| Compound | Case | Functional | Remark | Result |
|---|---|---|---|---|
| oxidation of the Si–H bond in the SiGe cluster model SiH(GeH₃)₂–H by H₂O₂ in aqueous solution | 3 extra explicit H2O, [etchant] = 1 M, multistep oxidation pathway | r2SCAN-D4/SMD//B3LYP-D4 | this method missed its lab check; in ωB97M-V/SMD it lies below a neighboring minimum, so is no barrier from that side | Gibbs energy of the first transition state relative to the separated reactants (Si-O forms and 2 H transfers, 25 °C) 81.4 kJ/mol |
| aqueous cleavage of the Si-H bond of Si(OSiH3)2(SiH3)-H (a cluster model of silicon's native oxide) by F⁻ | 3 extra explicit H2O, [etchant] = 1 M, associative pathway | LC-ωPBE-D3(BJ)/SMD//B3LYP-D4 | this method missed its lab check; no saddle was found, so a constrained structure stands in for it | Gibbs energy of the first transition state relative to the separated reactants (Si-F forms, 25 °C) 58.1 kJ/mol |
| water attack on cluster-modeled SiCN (Si(OH)₃-NHCH₃) with Si-N bond rupture in aqueous solution | 3 additional explicit water molecules, pure water, associative mechanism | PBE0-D3(BJ)/SMD//B3LYP-D4 | this method missed its lab check; in ωB97M-V/SMD it lies below a neighboring minimum, so is no barrier from that side | Gibbs energy of the first transition state relative to the separated reactants (Si-O forms and H transfer, 25 °C) 45.4 kJ/mol; Gibbs energy of the second transition state relative to the separated reactants (2 H transfers, 25 °C) 38.4 kJ/mol |
| the aqueous cleavage of the Si-H bond of Si(GeH3)2F-H (a cluster model of SiGe) by OH⁻ | 3 further explicit waters, etchant at 1 mol/L, associative path | r2SCAN-D4/SMD//B3LYP-D4 | this method missed its lab check; in ωB97M-V/SMD it lies below a neighboring minimum, so is no barrier from that side | Gibbs energy of the first transition state relative to the separated reactants (Si-O forms and 2 H transfers, 25 °C) 28.8 kJ/mol |
| aqueous cleavage of the Si-O bond of SiH-O at a corner of the cage Si4O6, whose other corners bear H (a cluster model of hydrogen silsesquioxane) by OH⁻ | 3 extra explicit H2O, [etchant] = 1 M, associative pathway | ωB97M-V/SMD//B3LYP-D4 | this method missed its lab check; no saddle was found, so a constrained structure stands in for it | Gibbs energy of the first transition state relative to the separated reactants (Si-O forms, 25 °C) 43.5 kJ/mol |
| cleavage of the Al–O bond by H₂SO₄ in water for the Al(OH)₂(H₂O)-OAl(OH)₂(H₂O) cluster model of Al₂O₃ | 3 extra explicit H2O, [preassociated etchant] = 1 M, via initial coordination of the entering group to the metal | ωB97M-V/C-PCM//B3LYP-D4 | this method missed its lab check; in ωB97M-V/SMD it lies below a neighboring minimum, so is no barrier from that side; includes the metal's uptake of water; the metal may hold too few waters; forms with a further bridge, which can be much lower, were left out | Gibbs energy of the first transition state relative to the separated reactants (Al-O forms, 25 °C) -40.2 kJ/mol |
| the aqueous cleavage of the Si-N bond of Si(SiH3)(NH2)2-NHSiH3 (a cluster model of silicon-rich nitride) by HF | 3 further explicit waters, etchant at 1 mol/L, associative path | ωB97M-V/SMD//B3LYP-D4 | this method missed its lab check; in ωB97M-V/SMD it lies below a neighboring minimum, so is no barrier from that side | Gibbs energy of the first transition state relative to the separated reactants (Si-F forms, 25 °C) 3.8 kJ/mol; Gibbs energy of the second transition state relative to the separated reactants (2 H transfers, 25 °C) -0.7 kJ/mol; Gibbs energy of the fourth transition state relative to the separated reactants (H transfer, 25 °C) -19.1 kJ/mol; Gibbs energy of the sixth transition state relative to the separated reactants (Si-N breaks, 25 °C) -19.9 kJ/mol |
| F⁻-induced rupture of the Si–Si bond in the model silicon cluster Si(SiH₃)F₂-SiH₃ in water with NH₄⁺ present | associative route in 1 M pre-associated etchant with 3 extra explicit solvent waters | LC-ωPBE-D3(BJ)/SMD//B3LYP-D4 | this method missed its lab check; no saddle was found, so a constrained structure stands in for it | Gibbs energy of the first transition state relative to the separated reactants (Si-F forms, 25 °C) 26.9 kJ/mol |